At the r2SCAN meta-GGA level, Ca4Pt (Pm-3m) (on the lattice of Ca4Ni) (remark: without LO-TO splitting) shows a highest zone-center phonon of 235 cm-1.

At the DFT (PBEsol) level, GaBNP (P3m1) shows a lowest optical phonon at the zone centre (negative if imaginary) of 155.7 cm⁻¹, a mean lattice thermal conductivity at 300 K of 137.2 W/(m K), a lattice thermal conductivity across the c axis at 300 K of 159.7 W/(m K), a lattice thermal conductivity along the c axis at 300 K of 92.19 W/(m K) and a mean lattice thermal conductivity at 300 K with a single isotope of each element of 146.0 W/(m K).

According to PBEsol+DMFT, MoPt3 (P4/mmm) has a largest lasting moment of a d shell in the paramagnet of 0.114 μB, a largest instantaneous moment of a d shell of 1.770 μB and a mass enhancement of the quasiparticles of 1.047.

According to HSE06 hybrid DFT, Ti4TaW3Al2 (P4mm) (remark: doubtful: it includes the strain energy of another functional's geometry) has a formation energy of -0.20 eV/atom.

At the HISS level, InGa3As4 (Pmm2) (biaxial ε∥ = -1%, (010) plane) shows a lowest optical phonon at the zone centre (negative if imaginary) of 65.20 cm⁻¹.

At the r2SCAN0 level, SrPb5S6 (C2/m) shows a volume of 26.6 Å³/atom.

According to DFT-LDA, scandium monogermanide (Cmcm) (biaxial ε∥ = +0.8%, (001) plane) has a volume of 18.2 Å³/atom.

At the SevenNet-l3i5 (machine-learned potential) level, Ta4C3Si (Pmm2) (remark: doubtful: it relaxed to a cell whose proportions differ from the given one's by over 8%) shows a volume of 13.1 Å³/atom.